At the r2SCAN meta-GGA level, the (11-20) facet of Ga5Li3N6 [R3m, no. 160] shows an ionisation energy of 4.19 eV.
At the r2SCAN meta-GGA level, the (131) facet of Zr2LiN3 [C2/m, no. 12] shows an ionisation energy of 4.27 eV.
At the r2SCAN+rVV10 level, the (010) surface of Nb6I13F [C2221] shows an ionisation energy of 5.27 eV.
At the r2SCAN meta-GGA level, the (0001) facet of PbSb2O6-type SrSb2O6 [P-31m, no. 162] shows an ionisation energy of 4.99 eV.
At the r2SCAN meta-GGA level, the (01-12) facet of CaHfB2O6 [R-3, no. 148] shows an ionisation energy of 7.80 eV.
According to r2SCAN+rVV10, the (010) facet of MnWSb7B7F64 [Cmm2, no. 35] has an ionisation energy of 7.46 eV.
According to r2SCAN meta-GGA, the (001) facet of In2P3N7 [C2/c, no. 15] has an ionisation energy of 6.36 eV.
According to r2SCAN meta-GGA, the (111) facet of AlLaSrGeO6 [P4/nmm, no. 129] has an ionisation energy of 6.01 eV.
At the r2SCAN+rVV10 level, the (001) facet of NiB36N36 [C2/m, no. 12] (spin polarisation off) shows an ionisation energy of 4.27 eV.
At the r2SCAN meta-GGA level, the (110) surface of Li2SrBr4 [P4122] shows an ionisation energy of 6.92 eV.
At the r2SCAN+rVV10 level, the (001) surface of La3NTe3 [Cmce] shows an ionisation energy of 4.98 eV.
According to r2SCAN meta-GGA, the (11-20) facet of Zn2MgO3 [P61, no. 169] has an ionisation energy of 5.75 eV.